Simulation summary

PBE+D3 gives Ga4PAsSb2 (Pm) (+1.2% uniaxial strain along [100]) a total energy per atom referenced to zero strain of 0.765 meV atom⁻¹ and a uniaxial tensile stress (negative in compression) of 0.805 GPa. r²SCAN gives MgScGaO4 (R3m) (-1.5% biaxial strain in the (0001) plane) a total energy per atom referenced to zero strain of 5.582 meV atom⁻¹ and an average of the two in-plane principal stresses (tension taken as positive) of -5.028 GPa. GGA-PBE predicts that HfMoO5 (C2/m) (-2.4% uniaxial strain along [100]) has a total energy per atom referenced to zero strain of 4.435 meV atom⁻¹ and a uniaxial tensile stress (negative in compression) of -3.877 GPa. MACE-MPA-0 (machine-learned potential) predicts that AlB2N3 (Imm2) (+0.75% shear strain between [010] and [001]) has a total energy per atom referenced to zero strain of 0.298 meV atom⁻¹ and a τ of 1.738 GPa. PBE+D3(BJ) gives CaSn2ZnO4 (I4mm) (-2% biaxial strain in the (001) plane) (remark: doubtful) a total energy per atom referenced to zero strain of 5.977 meV atom⁻¹. PET-MAD-S 1.6 (machine-learned potential) gives HfZr3O8 (I-42m) (+2.25% biaxial strain in the (001) plane) a total energy per atom referenced to zero strain of 19.62 meV atom⁻¹ and an average of the two in-plane principal stresses (tension taken as positive) of 12.01 GPa. GGA-PBE gives B20 osmium monosilicide (+1% biaxial strain in the (111) plane) a total energy per atom referenced to zero strain of 3.871 meV atom⁻¹ and an average of the two in-plane principal stresses (tension taken as positive) of 4.470 GPa. r²SCAN predicts that CdHgSe2 (P3m1) (+0.5% biaxial strain in the (0001) plane) has a total energy per atom referenced to zero strain of 0.314 meV atom⁻¹ and an average of the two in-plane principal stresses (tension taken as positive) of 0.412 GPa. GFN1-xTB (tight binding) gives wurtzite gallium(III) nitride (P63mc) (+2.4% biaxial strain in the (11-20) plane) a total energy per atom referenced to zero strain of 8.941 meV atom⁻¹ and an average of the two in-plane principal stresses (tension taken as positive) of 4.474 GPa. PET-OMat-S (machine-learned potential) predicts that Cd4SSeTe2 (Pm) (-1.5% biaxial strain in the (001) plane) has a total energy per atom referenced to zero strain of 2.737 meV atom⁻¹ and an average of the two in-plane principal stresses (tension taken as positive) of -0.914 GPa. rigid-ion Morse (force field) gives ZrO2 (P42/nmc) (-1.6% biaxial strain in the (001) plane) (remark: doubtful) a total energy per atom referenced to zero strain of 13.70 meV atom⁻¹ and an average of the two in-plane principal stresses (tension taken as positive) of -12.80 GPa. PET-OMAD-S (machine-learned potential) gives copper barium tin selenide (Ama2) (-2.4% biaxial strain in the (100) plane, other dimensions held) a total energy per atom referenced to zero strain of 7.991 meV atom⁻¹ and an average of the two in-plane principal stresses (tension taken as positive) of -2.157 GPa.